DFT results

[r2SCAN+rVV10] Pd5Te3 (C2): formation energy = -0.33 eV/atom
[r2SCAN meta-GGA] Ca2Cu5N3 (P4/mmm): formation energy = -0.25 eV/atom
[r2SCAN+rVV10] BiO6SiV (Pc): formation energy = -2.43 eV/atom
[r2SCAN meta-GGA] LaAg5In2 (Pm): formation energy = -0.23 eV/atom
[r2SCAN meta-GGA] CuNi4Pd3 (P4mm): formation energy = 0.01 eV/atom
[r2SCAN meta-GGA] N2NiTa (R-3m): formation energy = -0.57 eV/atom
[r2SCAN meta-GGA] Li6O4 (C2/m): formation energy = -1.74 eV/atom
[r2SCAN+U] Fe8O18Ti3 (P3): formation energy = -2.15 eV/atom
[r2SCAN meta-GGA] Mn16Nb7Sn8Ta (I4mm): formation energy = -0.09 eV/atom
[r2SCAN meta-GGA] Ag3Ge2 (P-6m2): formation energy = 0.21 eV/atom
[r2SCAN meta-GGA] Ba2CuN3Zr (Cmce): formation energy = -1.05 eV/atom
[r2SCAN+rVV10] MgWMo2Se6 (P-1), no spin: formation energy = -0.73 eV/atom
[r2SCAN meta-GGA] GeSn2Sr5 (I4/m): formation energy = -0.69 eV/atom
[r2SCAN+rVV10] CoMoNiS4 (I-42d): formation energy = -0.66 eV/atom
[r2SCAN meta-GGA] Mg3O5Ti (C2/c): formation energy = -3.10 eV/atom
[r2SCAN meta-GGA] AlGe3MoN5 (P1): formation energy = -0.52 eV/atom
[r2SCAN+rVV10] GeIrF8 (P-1): formation energy = -2.05 eV/atom
[r2SCAN+rVV10] VRh (Pm-3m): formation energy = -0.29 eV/atom
[r2SCAN meta-GGA] Hf2NNi5 (Cmcm): formation energy = -0.45 eV/atom
[r2SCAN+rVV10] BiLuO6Sn (Pna2_1): formation energy = -2.13 eV/atom
[r2SCAN+U] MgMoO3 (Pnma): formation energy = -2.37 eV/atom
[r2SCAN+rVV10] Nb2O7Sn (Cmmm): formation energy = -2.48 eV/atom
[r2SCAN meta-GGA] Ba3OSn (Cmcm): formation energy = -1.43 eV/atom
[r2SCAN+rVV10] Ba3InN4Sc (C2/c): formation energy = -0.94 eV/atom